First-principles data

## near-interface N vacancy in Al2O3/GaN(0001), 3.5-Å depth in GaN relative to interface 2, (000-1) (N-polar) GaN face adjoining Al2O3, bonded to 4 Ga atoms
r²SCAN results
remark: one site in one model; shallow levels aren't counted
stable charge with the Fermi level at the VBM of GaN: 3 e
stable charge with the Fermi level at the CBM of GaN: 1 e

## N vacancy close to the SiO2/GaN interface for the two polar orientations of GaN, 5.9-Å depth in GaN relative to interface 2, (000-1) (N-polar) GaN face adjoining SiO2, bonded to 4 Ga atoms
HSE results
remark: one site in one model; shallow levels aren't counted
stable charge with the Fermi level at the VBM of GaN: 3 e
stable charge with the Fermi level at the CBM of GaN: -1 e

## interstitial hydrogen close to the interface between pseudomorphic Al0.25Ga0.75N and GaN(0001), 5.0 Å into the Al0.25Ga0.75N from interface 1, the Ga face, (0001), of GaN against Al0.25Ga0.75N, bonded to 1 Ga + 1 N at charge +1, bonded to 1 Al + 2 Ga at charge -1
r²SCAN results
remark: one site in one model; shallow levels aren't counted
stable charge with the Fermi level at the VBM of GaN: 1 e
stable charge with the Fermi level at the CBM of GaN: -1 e

## N vacancy close to the Si3N4/GaN interface for the two polar orientations of GaN, 3.3-Å depth in GaN relative to interface 2, (000-1) (N-polar) GaN face adjoining Si3N4, bonded to 4 Ga atoms
r²SCAN results
remark: one site in one model; shallow levels aren't counted
stable charge with the Fermi level at the VBM of GaN: 3 e
stable charge with the Fermi level at the CBM of GaN: 0.00 e